DFT results

FeY₃C in Cmcm, double counting: fixed, bands: pbesol, kelvin: 600
functional: PBEsol+DMFT at 600 K with a fixed double counting, paramagnetic
DMFT-calculated electronic gap of the paramagnet: 0.0 eV
DMFT quasiparticle mass enhancement m*/mb: 1.32
DMFT electronic specific heat coefficient per formula unit: 18.4 mJ/(mol K²)
maximum single-axis long-lived local moment of the paramagnetic phase from DMFT: 0.75 μ_B
largest unscreened (instantaneous) local moment along one axis within DMFT: 1.93 μ_B